Task: estimate the LAK result for Mg2Cd2SSeTe2 (#25) (remark: doubtful).
Answer: hole effective mass (harmonic mean over directions) 0.401 m_0